DFT results

SrCdInSbO6 (space group R3, no. 146)
functional: HSE06
computed direct band gap: 3.36 eV
computed band gap including spin-orbit coupling: 3.31 eV
volumetric mass density: 6.37 g cm⁻³
ΔE vs. competing phases: 36 meV atom⁻¹

Zn2Si2As3P (space group C2)
functional: r²SCAN
magnetic moment per atom: 0.00 μB per atom

Sr-Ga compound Sr2Ga (space group Pnma, no. 62)
functional: r²SCAN
V/N: 35.9 A^3/atom

Hg3ZnS4 (mercury zinc sulfide) (space group P-43m, no. 215)
functional: HSE06
computed direct band gap: 1.04 eV

ZnCo3S4 (zinc cobalt sulfide) (space group P-4m2, no. 115)
functional: r²SCAN
modulus of elasticity in shear: 36 GPa
elastic modulus: 92 GPa

Ru2GeSi (space group P2_1, no. 4), temperature: 300
functional: Boltzmann equation in PET-MAD, on a structure that the potential relaxed and DFT didn't
mean LTC at 300 K (phonon Boltzmann equation, machine-learned force field): 6.90 W/m·K
largest eigenvalue of the κ_l tensor at 300 K (MLIP + BTE): 7.10 W/m·K
Boltzmann-transport lattice thermal conductivity κ_l along the poorest-conducting direction at 300 K from a machine-learned force field: 6.62 W/m·K
MLIP-based Boltzmann-transport lattice thermal conductivity anisotropy (highest/lowest direction) at 300 K: 1.07
mean lattice contribution to the thermal conductivity at 300 K with all elements monoisotopic (Boltzmann equation, machine-learnt potential): 7.04 W/m·K
phonon ⟨Γ/ω⟩ at 300 K (MLIP, BTE): 1.15 %

AgMg2AlTe4 (silver magnesium aluminum telluride) (space group I-4, no. 82)
functional: r²SCAN+rVV10
modulus of elasticity in shear: 15 GPa
elastic modulus: 39 GPa

K8BaMg16Ga6F48 (space group Fm-3m)
functional: r²SCAN
V/N: 12.8 A^3/atom

Ni6GeSiB (space group P-6, no. 174)
functional: r²SCAN
magnetic moment per atom: 0.00 μB per atom

Ba3Bi2O6 (barium bismuth oxide) (space group I4/mmm, no. 139), (110) facet
functional: r²SCAN
remark: perhaps lowered by a distortion
surface energy γ: 0.36 J/m2

ZnGaAlHfN4 (space group I-4, no. 82)
functional: HSE06
magnetic moment per atom: 0.00 μB per atom

filled skutterudite CeFe4Sb12
functional: r²SCAN
maximum atomic magnetic moment μ_max: 1.18 Bohr magnetons
μ_0M: 0.00 T
Fermi-level spin polarization magnitude: 100 %